* Pb6Cd2SeTe7 [Pm], neutral Cd vacancy (next to 6 Te), 32-atom cell, from the pure elements: hybrid DFT (HSE06) (remark: doubtful: it includes the strain energy of another functional's geometry) energy of formation 2.10 eV